BiCu2GaSe4 (I-42m); r²SCAN and r²SCAN+rVV10; low-frequency dielectric constant 15.6